First-principles data

Within MACE-MPA-0+D3(BJ) (machine-learned potential), the (001) surface of IrCoSi2 [P21] (13.7 Å film) is found to have a surface energy of 2.57 J m⁻².
Within PBE, the (11-20) facet of ordered Mg0.5Zn0.5O [P3m1] (6.6-Å-thick slab) is found to have a surface energy of 1.10 J m⁻².
The (010) facet of AlBNAs [Cm] (5.3-Å-thick slab) was studied in LDA (remark: doubtful: it includes the strain energy of another functional's geometry), where its surface energy equals 0.74 J m⁻².
The (111) facet of Ag [Fm-3m] (4.8-Å-thick slab) was studied in PBEsol (remark: doubtful: it includes the strain energy of another functional's geometry), where its surface energy equals 1.02 J m⁻². When Ag (Fm-3m) is measured, the mean surface energy is 1.14 J/m² (crystal-vapour).
The (100) facet of rutile-type RuO2 (8.9-Å-thick slab) was studied in r2SCAN (remark: doubtful: it includes the strain energy of another functional's geometry), where its surface energy equals 1.71 J m⁻².
Within PBE, the (010) facet of HfTi2N3 [Immm] (6.5-Å-thick slab) is found to have a surface energy of 1.31 J m⁻².
Within r2SCAN+rVV10, the (010) facet of AgGaSeTe [Cm] (4.0-Å-thick slab) (remark: doubtful: it includes the strain energy of another functional's geometry) is found to have a surface energy of 0.37 J m⁻².
The (100) facet of SrPbZrTiO6 [I-4] (8.6-Å-thick slab) was studied in MACE-MPA-0 (machine-learned potential), where its surface energy equals 0.84 J m⁻².